r²SCAN run on Ga-Zn-O in the amorphous phase (Ga:Zn at. ratio 2:1), O atom (bonded to 2 Ga and 1 Zn; 3.20 Å from the defect) at an O vacancy holding two H (charge +2; as one H on metal and a hydroxyl; the missing O was bonded to 3 Ga; nearest metals Ga at 1.6 Å, Ga at 2.0 Å, Ga at 2.3 Å, Zn at 3.1 Å and Ga at 3.2 Å) (remark: not checked against measurements; a learned potential made the glass; without the cell's charged background, about 0.2 eV higher per unit of positive charge; with the core hole its sign may differ) finished: O 1s binding energy shift in the initial-state approximation, relative to the O mean in the pristine film = 0.08 eV, initial-state chemical shift of the O 1s XPS binding energy from the same atom's defect-free value = 0.03 eV
optB88-vdW//rev-vdW-DF2 run on the reaction Al(CH3CH(CH2)CH3)(Me-amd)* → Al(Me-amd)* + CH3CH(CH2)CH3* on Al/Sc-terminated Al3Sc(111), Me-amd: N,N'-dimethylacetamidinate (remark: this method puts whole depositions too far uphill) finished: reaction energy relative to isolated adsorbed species, without coadsorbate interactions = 0.51 eV
B2GP-PLYP-D3(BJ)//ωB97X-D3(BJ) run on reaction SnHCl3(g) + e⁻ → SnHCl2⁻(g) + Cl(g) (remark: not checked against measurements) finished: E_th (thermochemical, 0 K) = 0.42 eV
harmonic transition-state theory on optB88-vdW//rev-vdW-DF2 run on bond-breaking step MoCl2* → MoCl* + Cl* on nitrogen-precovered molybdenum (110), 7.1 N nm⁻², supercell area of 1.12 nm² (remark: the same calculation in rev-vdW-DF2 missed its lab check on clean surfaces' barriers; the layer rearranges into a higher form than its reference, and a lower one may exist; the saddle has no imaginary mode on a rigid slab) finished: log10 k_f(200 °C) in s⁻¹ = 12.3, log10 k_f(300 °C) in s⁻¹ = 12.4, log10 k_f(400 °C) in s⁻¹ = 12.4, log₁₀(k_−1/s⁻¹), reverse step, per site with θ = 1 for each reacting adsorbate, T = 300 °C = 10.5
HSE06 run on α-alumina, Fe-on-Al substitution, charge -1, spin 2, about C1 symmetry, nucleus: Al with 6 O at 1.86 to 1.98 Å, 3.43 Å from the atom with the most spin finished: e²qQ/h of ²⁷Al = -4.29 MHz, EFG asymmetry parameter η = 0.39, net unpaired spin inside the atomic Voronoi polyhedron = 0.003 electrons, s-projected spin magnetization within the atom's PAW sphere = 0.001 electrons, N_p↑ − N_p↓ in the atom's PAW sphere = 0.001 electrons, d contribution to the site's PAW-sphere spin magnetisation = 0.001 electrons
PBEsol on HSE06 geometries run on 4H-silicon carbide, N-on-C substitution complexed with a Si vacancy, 4H polytype, charge -1, spin 1, on the hexagonal site of C and the quasi-cubic site of Si, about Cs symmetry, nucleus: Si with 4 C at 1.82 to 1.92 Å, 3.67 Å from the atom with the most spin finished: net unpaired spin inside the atomic Voronoi polyhedron = 0.008 electrons
rev-vdW-DF2 on r²SCAN+rVV10 geometries run on non-crystalline SiO2, reaction Si-O + H2S → Si-SH + H-O of one molecule with one Si-O bond, for one representative 1.61 Å Si–O bond, attacked Si coordinated by 4 O, leaving O by 2 Si, Si–O–Si angle 158° (remark: the same calculation in r2SCAN+rVV10 missed its lab check on reaction energies; a learned potential made the glass) finished: overall reaction energy from the free gas molecule and guest-free glass to the product (negative if downhill) = 1.44 eV
GGA-PBEsol run on B at the (11-22)[1-100] symmetric tilt grain boundary of hcp Ru, solute concentration at the boundary of 1 atom/0.95 nm² (remark: only its sign in r2SCAN was checked against measurements) finished: Rice-Wang change in work of separation per solute atom, solute at its most stable site on either fracture surface (negative if embrittling) = -0.37 eV